Calculations on tetragonal SnGeO4 (I-4m2) with AM05 (remark: doubtful: it includes the strain energy of another functional's geometry) yield a formation energy of -1.41 eV/atom.
Calculations on a two-dimensional structure of Mo2Se2STe with DFT (PBEsol) yield a formation energy of -0.64 eV/atom.
Calculations on rhombohedral Li3SbSe3 (R-3) with DFT (PBE) yield a formation energy of -0.89 eV/atom.
Calculations on tetragonal CeB2C2 (P4/mbm) with DFT (PBE) yield a formation energy of -0.48 eV/atom.
With MACE-MPA-0 (machine-learned potential), we obtain for AlGaIn2O6 (R3) a formation energy of -2.11 eV/atom.
Calculations on hexagonal Hf4Sn3 (P6/mmm) with DFT (PBEsol) yield a formation energy of -0.14 eV/atom.
Calculations on Hg8Se3STe4 (P3m1) with DFT (LDA) yield a formation energy of -0.14 eV/atom.
Calculations on Ti2Ru2IrRhAl2 (I4mm) with DFT (PBEsol) yield a formation energy of -0.90 eV/atom.
Calculations on hexagonal RbPb2AsBr2 (P-6m2) with MACE-MPA-0 (machine-learned potential) yield a formation energy of -0.89 eV/atom.
With SevenNet-0 (machine-learned potential), we obtain for monoclinic LaTa3O9 (C2/m) a formation energy of -3.09 eV/atom.
Experimentally, AgGaS2 (I-42d) has a formation enthalpy of -302.8 kJ/mol (298 K, EMF). With DFT (LDA), we obtain for tetragonal AgGaS2 a formation energy of -0.58 eV/atom.
Calculations on Ga2Al2AsP3 (Pm) with SCAN (remark: doubtful: it includes the strain energy of another functional's geometry) yield a formation energy of -0.57 eV/atom.
With PBEsol+D3(BJ), we obtain for a two-dimensional structure of Bi6TeS5Se3 a formation energy of -0.36 eV/atom.
Calculations on a two-dimensional structure of tetragonal SnO (1 layer thick) with PBE+D3(BJ) yield a formation energy of -1.22 eV/atom.
With SevenNet-l3i5 (machine-learned potential), we obtain for monoclinic PbAlGaO4 (Cc) a formation energy of -2.08 eV/atom.
Calculations on monoclinic AgInCl4 (C2/m) with PBE+D3(BJ) yield a formation energy of -0.98 eV/atom.